Fm-3m NaBr(100) on P4/nmm BaHfN2(001) was studied in r2SCAN+rVV10 with HSE06 band edges, where its VBM of NaBr relative to BaHfN2 equals -2.41 eV and its CBM of NaBr relative to BaHfN2 equals 0.785 eV.

Au(111) [Fm-3m] deposited on ZnTe(111)A [F-43m], coincidence cell 4 was studied in r2SCAN+rVV10 (remark: this method failed a lab check: work of separation), where its separation work equals 0.852 J m-2.

MgCl2(0001) [P-3m1] deposited on PtS(100) [P42/mmc] was studied in r2SCAN+rVV10, where its separation work equals 0.428 J m-2, its smallest cross-interface atomic separation equals 2.62 Å and its interface dipole potential equals -1.25 eV.

the LiI(100) [Fm-3m]/ZrCoBi(100) [F-43m] heterojunction, coincidence cell 3 was studied in r2SCAN+rVV10 with HSE06 band edges, where its VBM of LiI relative to ZrCoBi equals -2.69 eV and its CBM of LiI relative to ZrCoBi equals 0.977 eV.